Computed values

polar Pca2₁ ZrO2 containing Mg on 3.12% of cation sites together with compensating O-site vacancies on 1.56% of O sites, (001) film, 0% biaxial strain, one Zr31MgO63 SQS | r2SCAN+rVV10 (remark: not checked against measurements) | lattice constant a: 5.261 Å | lattice constant b: 5.059 Å | lattice constant c: 5.094 Å
Si-doped wurtzite Al0.67Sc0.33N with Si on 6.25% of cation sites and charge-compensating vacancies on 2.08% of cation sites, stress-free, Al28Sc16Si3N48 SQS supercell, one configuration | r²SCAN (remark: not checked against measurements) | lattice constant a: 3.249 Å | lattice constant c: 5.035 Å
La/Al co-substituted Sr4Ti3O10 (Ruddlesden-Popper phase, 1 La replacing Sr and 1 Al replacing Ti in 2 f.u.), lowest arrangement found, stress-free, space group C2, the ideal Ruddlesden-Popper cell's axes a ≤ b | r2SCAN+rVV10 (remark: not checked against measurements) | lattice constant a: 3.862 Å | lattice constant b: 3.864 Å | lattice constant c: 28.113 Å | volume per formula unit: 209.77 Å³ | mean bond angle at the anions that join octahedra: 173.2 degrees
lanthanum-doped wurtzite AlN (8.33% of cation sites) with dopants filling consecutive basal planes in turn, no external stress, supercell composition Al44La4N48 | r2SCAN+rVV10 (remark: not checked against measurements) | lattice constant a: 3.170 Å | lattice constant c: 5.103 Å
AlN (wurtzite, anion-site occupancy: C 2.08%, O 2.08%), no external stress, supercell composition Al48CN46O | GGA-PBEsol (remark: not checked against measurements) | lattice constant a: 3.119 Å | lattice constant c: 4.985 Å
(Mg, Si)-codoped AlN in the rocksalt structure (12.5% and 12.5% of cation sites, respectively), stress-free, Al36Mg6Si6N48 SQS supercell, one configuration | r2SCAN+rVV10 (remark: not checked against measurements) | lattice constant a: 4.044 Å
wurtzite Al0.67Sc0.33N alloyed with Lu at 12.5% of the cation sites, stress-free, Al26Sc16Lu6N48 SQS supercell, one configuration | r2SCAN+rVV10 (remark: not checked against measurements) | lattice constant a: 3.357 Å | lattice constant c: 4.968 Å
Ca (calcium) (space group Im-3m) | r²SCAN (remark: the lattice has imaginary phonons at 295 K in one or more functionals) | lattice constant a: 4.4239 Å; vs lab value: a = 4.48 Å (β, bcc, above 443 C)
layered hexagonal AlN doped with 27.1 cat% Sc, held flat, Al35Sc13N48 SQS supercell, one configuration, coherent with wurtzite (0001) at 0% biaxial strain | r²SCAN (remark: not checked against measurements) | lattice constant a: 3.231 Å | lattice constant c: 4.486 Å
(Ga, V) co-doped rutile TiO2 with 1 Ga and 1 V on Ti sites in 8 formula units, lowest-energy config. found, stress = 0, SG P1, ideal rutile axes, a ≤ b | LDA (remark: not checked against measurements) | lattice constant a: 4.550 Å | lattice constant b: 4.552 Å | lattice constant c: 2.911 Å | volume per formula unit: 30.15 Å³ | largest deviation of a cell angle from 90°: 0.6 degrees
layered hexagonal Al0.67Sc0.33N doped with 8.33 cat% La, held flat, Al28Sc16La4N48 SQS supercell, one configuration, coherent with wurtzite (0001) at -1% biaxial strain | r²SCAN (remark: not checked against measurements) | lattice constant a: 3.300 Å | lattice constant c: 4.785 Å
rutile-structured TiO2 with 2 lutetium substituted for titanium and 1 missing oxygen atom per 12 formula units, zero-stress geometry in Pm, lowest-energy atomic arrangement found, directions of the perfect rutile cell, taking a ≤ b | LDA (remark: not checked against measurements; the rutile cell can't hold a distortion that may lower it) | lattice constant a: 4.614 Å | lattice constant b: 4.614 Å | lattice constant c: 3.027 Å | volume per formula unit: 32.18 Å³ | largest deviation of a cell angle from 90°: 3.2 degrees
polar Pca2₁ HfO2 containing Mg on 3.12% of cation sites together with compensating O-site vacancies on 1.56% of O sites, (001) film, -2% biaxial strain, one Hf31MgO63 SQS | LDA (remark: not checked against measurements) | lattice constant a: 5.070 Å | lattice constant b: 4.876 Å | lattice constant c: 5.080 Å
layered hexagonal (held flat) AlN with La on 16.7% of the cation sites, clamped to the wurtzite phase's (0001) plane at +3% biaxial strain, one quasi-random Al40La8N48 cell | GGA-PBEsol (remark: not checked against measurements) | lattice constant a: 3.348 Å | lattice constant c: 4.703 Å
AlN (space group P63mc), wurtzite structure | GGA-PBEsol | lattice constant a: 3.114 Å | lattice constant c: 4.985 Å
polar orthorhombic (Pca21) ZrO2 with 12.5% Ce on the cation sites, the dopants clustered on neighbouring sites, no external stress, supercell composition Zr28Ce4O64 | r²SCAN | lattice constant a: 5.321 Å | lattice constant b: 5.125 Å | lattice constant c: 5.155 Å